AlBeLa$_{3}$S$_{7}$ (P6$_{3}$), $\mathrm{H_{i}}$ center, in the growth that favours it most / r²SCAN with HSE06 band edges / formation energy with Fermi level at valence band top (charge +1) -0.16 eV / formation energy with Fermi level at valence band top (charge 0) 2.31 eV / formation energy with Fermi level at valence band top (charge -1) 3.39 eV
MgBi$_{2}$S$_{4}$ (C2/m), (31$\bar{2}$)-oriented surface, S termination above Bi, from the bulk band edges / DFT (r2SCAN) / electron affinity 3.38 eV
cubic TaC, isolated Co solute atom / DFT (r2SCAN) (remark: it replaces Ta) / heat of solution at saturation 1.62 eV / change of volume -1.6 Å³ per solute atom / solute moment 2.0 μB
AlGa$_{2}$N$_{3}$ (Imm2), $\mathrm{V_{Al}}$ center / r²SCAN with HSE06 band edges / transition level above valence band (0/-1) 1.85 eV / transition level below conduction band (0/-1) 1.92 eV / transition level above valence band (-2/-3) 2.97 eV / transition level below conduction band (-2/-3) 0.80 eV
triclinic Tb₂CuGe₄O₁₂ (010) surface (P-1), O termination above Ge, O and O, from the bulk band edges / hybrid DFT (HSE06) (remark: 4f levels left out) / ionization energy 8.82 eV
TiYSi (P4/nmm), neutral $\mathrm{V_{Ti}}$ center, Ti-rich / DFT (r2SCAN) / unrelaxed formation energy 2.85 eV / change of net moment 1 μB
SrAg4Sb2 (R-3m), dilute Co solute / DFT (r2SCAN) (remark: it replaces Ag; with a chemical potential of 0.0 eV for the replaced atom) / heat of solution from its element 0.93 eV
Ba3As2P4O16 (C2/c), Ge on As's site / r²SCAN with HSE06 band edges / emission width at 300 K (electron capture at charge 0) 0.90 eV